Calculations on amorphous Al55Si30La15 oxynitride with 26% N with r2SCAN+rVV10 (remark: a learned potential made the glass) yield an electronic contribution to the dielectric constant of 3.32 and a total static dielectric constant of 10.9.
With r2SCAN+rVV10, we obtain for amorphous Ti48Al40Hf12 oxide (remark: a learned potential made the glass; this method failed its lab check; its conductivities tend to be low) a thermal conductivity (Allen-Feldman, 100 K) of 0.474 W/m·K, a thermal conductivity (Allen-Feldman, 150 K) of 0.722 W/m·K, a thermal conductivity (Allen-Feldman, 200 K) of 0.911 W/m·K, a thermal conductivity (Allen-Feldman, 250 K) of 1.05 W/m·K, a thermal conductivity (Allen-Feldman, 400 K) of 1.28 W/m·K and a thermal conductivity (Allen-Feldman, 500 K) of 1.36 W/m·K.
Calculations on a-Ta$_{18.2}$Ga$_{9.9}$Hf$_{3.8}$O$_{68.1}$ with r2SCAN+rVV10 (remark: a learned potential made the glass; this method failed its lab check; its conductivities tend to be low) yield a thermal conductivity (Allen-Feldman, 600 K) of 0.812 W/m·K.
Calculations on a-Zn$_{19.2}$Sn$_{15.1}$Ga$_{6.5}$O$_{59.2}$ with r2SCAN+rVV10 (remark: a learned potential made the glass) yield a harmonic lattice specific heat C$_V$ at 100 K of 0.193 J g⁻¹ K⁻¹, a harmonic lattice specific heat C$_V$ at 150 K of 0.280 J g⁻¹ K⁻¹, a harmonic lattice specific heat C$_V$ at 200 K of 0.347 J g⁻¹ K⁻¹, a harmonic lattice specific heat C$_V$ at 250 K of 0.397 J g⁻¹ K⁻¹, a harmonic lattice specific heat C$_V$ at 300 K of 0.433 J g⁻¹ K⁻¹ and a harmonic lattice specific heat C$_V$ at 400 K of 0.479 J g⁻¹ K⁻¹.